| compound | space group | system | method | remark | result |
|---|---|---|---|---|---|
| orthorhombic CHfN<sub>2</sub>Ti<sub>2</sub> | Imm2 | neutral N-site vacancy (site 2 of 2), 30-atom supercell | DFT (PBEsol) | - | average DOS within approximately ±0.4 eV of the Fermi level 0.342 states/eV per atom |
| orthorhombic NiCuO<sub>4</sub> (nickel copper oxide) | Imma | - | r2SCAN meta-GGA | doubtful | average DOS within approximately ±0.4 eV of the Fermi level 0.350 states/eV per atom; electron spin polarization in an energy window around E<sub>F</sub> 80.20 % |
| rhombohedral Be-Ti compound Be<sub>3</sub>Ti | R-3m | - | r2SCAN meta-GGA | - | average DOS within approximately ±0.4 eV of the Fermi level 0.335 states/eV per atom; electron spin polarization in an energy window around E<sub>F</sub> 0.90 %; highest spin moment of any atom 0.753 μ_B |
| trigonal As<sub>2</sub>CNbTi<sub>2</sub> | P3m1 | substitutional Bi impurity at the Ti site (6-fold site), 1/8 substitution | DFT (PBE) | - | average DOS within approximately ±0.4 eV of the Fermi level 0.601 states/eV per atom |